When AlBN$_2$ (#25) is calculated with DFT-LDA (remark: doubtful), the hole eff. mass (directional harmonic avg.) is 1.078 m0.